1. (112̄0)-oriented CoCu surface [P6̄m2, hexagonal], 7.4 Å film: DFT-PBEsol γ_surf 2.30 J m-2
2. (100)-oriented B27 titanium monosilicide surface, 6.5 Å film: DFT-PBE γ_surf 2.29 J m-2
3. (010)-oriented FeNiB₂ surface [Amm2, orthorhombic], 8.7 Å film: WC (remark: doubtful: it includes the strain energy of another functional's geometry) γ_surf 3.39 J m-2
4. Pb3Sn2S5 [C2/m], (010) surface, 6.3 Å film: PET-OMat-S (machine-learned potential) γ_surf 0.46 J m-2
5. (110)-oriented AgCu surface [P4/nmm, tetragonal], 5.9 Å film: DFT-r2SCAN γ_surf 1.22 J m-2
6. Fe2CoPd [P4/mmm], (110) surface, 3.8 Å film: DFT-PBE (remark: doubtful: it includes the strain energy of another functional's geometry) γ_surf 2.19 J m-2
7. (110)-oriented zinc-blende boron phosphide surface [F4̄3m, cubic], 6.4 Å film: DFT (LDA) γ_surf 2.39 J m-2
8. (100)-oriented Ga₂Al₃P₃As₂ surface [Imm2, orthorhombic], 4.0 Å film: DFT-PBE γ_surf 0.59 J m-2
9. (110)-oriented B2 nickel monoaluminide surface [Pm3̄m, cubic], 4.1 Å film: DFT-PBEsol (remark: doubtful: it includes the strain energy of another functional's geometry) γ_surf 1.91 J m-2
10. CsLiCrO₄ (cesium lithium chromate) [F4̄3m, cubic], (110) face, 11.6 Å film: DFT-PBE (remark: doubtful) γ_surf 0.24 J m-2
11. (112̄0)-oriented Ga₃NPAs surface [P3m1, trigonal], 7.5 Å film: DFT-PBE γ_surf 0.30 J m-2
12. (101̄0)-oriented PtAu surface [R3̄m, rhombohedral], 5.7 Å film: DFT-PBE (remark: doubtful: it includes the strain energy of another functional's geometry) γ_surf 1.24 J m-2
13. (112̄0)-oriented MgCdSTe surface [R3m, rhombohedral], 8.6 Å film: SevenNet-0 (machine-learned potential) γ_surf 0.27 J m-2
14. Heusler TiFe2Sn [Fm-3m], (110) surface, 4.2 Å film: SevenNet-0 (machine-learned potential) γ_surf 1.50 J m-2
15. HfO2 [P42/nmc], (100) surface, 8.9 Å film: DFT-PBEsol γ_surf 1.65 J m-2
16. (010)-oriented Li₂Ga₂Se₃S surface [Cm, monoclinic], 5.9 Å film: PBE+D3 (remark: doubtful: it includes the strain energy of another functional's geometry) γ_surf 0.43 J m-2
17. (110)-oriented CsRbPt₃S₄ surface [Fmm2, orthorhombic], 8.3 Å film: DFT-PBE (remark: doubtful: it includes the strain energy of another functional's geometry) γ_surf 0.81 J m-2
18. Bi₂O₂S (bismuth oxysulfide) [I4/mmm, tetragonal], (101) face, 11.1 Å film: PET-OMat-S (machine-learned potential) γ_surf 0.32 J m-2
19. TiMoC [P3m1], (11-20) surface, 6.0 Å film: SevenNet-0 (machine-learned potential) γ_surf 2.59 J m-2
20. (110)-oriented Ru₂CoPtAl₄ surface [P4/mmm, tetragonal], 8.4 Å film: DFT-r2SCAN (remark: doubtful: it includes the strain energy of another functional's geometry) γ_surf 2.12 J m-2
21. SnSiO4 [Cmmm], (010) surface, 13.0 Å film: MACE-MPA-0 (machine-learned potential) γ_surf 1.08 J m-2
22. (101̄0)-oriented In₆P₃SbAs₂ surface [P31m, trigonal], 6.4 Å film: MACE-MPA-0+D3(BJ) (machine-learned potential) γ_surf 0.64 J m-2
23. NbW [Cmmm], (010) surface, 9.0 Å film: DFT-PBE (remark: doubtful: it includes the strain energy of another functional's geometry) γ_surf 2.58 J m-2
24. (0001)-oriented Tl₆TeO₆ surface [R3̄, rhombohedral], 11.2 Å film: DFT-r2SCAN (remark: doubtful: it includes the strain energy of another functional's geometry) γ_surf 0.22 J m-2